DFT results

According to AM05, the neutral point defect V(Mg) in half-Heusler LiMgBi (space group F-43m, no. 216) (24-atom cell) (remark: doubtful) has a net magnetic moment of the simulation cell (spin only) of 0.204 μ_B and a maximum spin magnetic moment on a single atom of 0.025 μ_B.
At the DFT-PBE level, a neutral Si vacancy in Ge3Si3N8 (space group R3) (28-atom cell) shows a net magnetic moment of the simulation cell (spin only) of 4 μ_B and a maximum spin magnetic moment on a single atom of 0.478 μ_B.
At the DFT-PBE level, the neutral point defect V(Si) (site 2 of 2) in ordered Ge0.25Si0.75O2 (space group C2/m, no. 12) (36-atom cell) (remark: doubtful: the moment doesn't fit the electron count, so bands are partly filled on this k-mesh) shows a net magnetic moment of the simulation cell (spin only) of 3.446 μ_B and a maximum spin magnetic moment on a single atom of 0.339 μ_B.
According to PBE+D3(BJ), the neutral point defect V(Zn) in ordered Zn0.25Cd0.75O (space group P-43m, no. 215) (32-atom cell) (remark: doubtful: the moment doesn't fit the electron count, so bands are partly filled on this k-mesh) has a net magnetic moment of the simulation cell (spin only) of 1.822 μ_B and a maximum spin magnetic moment on a single atom of 0.254 μ_B.
According to PBE+D3(BJ), the neutral point defect Te(In) in InGa3TeSe3 (space group P3m1, no. 156) (under -0.75% of biaxial strain in the (0001) plane (on the ordered crystal's own axes), 32-atom cell) (remark: doubtful) has a net magnetic moment of the simulation cell (spin only) of 0.114 μ_B and a maximum spin magnetic moment on a single atom of 0.029 μ_B.
At the DFT-HSE06 level, the neutral point defect V(As) (site 4 of 5) in In6PAs5 (space group P3m1, no. 156) (36-atom cell) (remark: doubtful) shows a net magnetic moment of the simulation cell (spin only) of 0.995 μ_B.
At the DFT-PBE level, the neutral point defect Li(i) in AgI (space group I-4m2, no. 119) (under +3% of biaxial strain in the (001) plane, 32-atom cell) (remark: doubtful: the moment doesn't fit the electron count, so bands are partly filled on this k-mesh) shows a net magnetic moment of the simulation cell (spin only) of 0.750 μ_B and a maximum spin magnetic moment on a single atom of 0.117 μ_B.
At the DFT-PBE level, the neutral point defect V(K) in KBiF6 (space group Ia-3, no. 206) (32-atom cell) shows a net magnetic moment of the simulation cell (spin only) of 1 μ_B and a maximum spin magnetic moment on a single atom of 0.058 μ_B.